r2SCAN on HSE06 geometries run on α-quartz SiO2 (P3221), F on O's site next to P on Si's site, charge -1, spin 1/2, about C1 symmetry, nucleus: O with 2 Si at 1.59 to 1.71 Å, 2.98 Å from the atom with the most spin (remark: this charge is never the stable one) finished: nuclear quadrupole coupling constant of ¹⁷O = -5.45 MHz, N↑ − N↓ in the atom's Voronoi cell = 0.026 electrons